Simulation summary

formula, space group, case, method, remark, binding energy to the dislocation (positive = attractive) at a Fermi level 0.52 eV above the VBM [eV], binding energy to the dislocation (positive = attractive) at a Fermi level 1.48 eV above the VBM [eV]
GaP, "F-43m, cubic", "Ga-site In at the 90° P-core Shockley partial, Burgers vector 1/6⟨112⟩, line along ⟨110⟩, glide plane (111), core structure: glide set, with the double-period reconstruction, one defect per 15.4 Å of line", HSE06 on r²SCAN geometries, "the same calculation in r2SCAN missed its lab check in Si; the core shifts or is rebuilt, so it depends on the defects' spacing; includes the potential of a charged line, which depends on the cell", 0.33, 1.18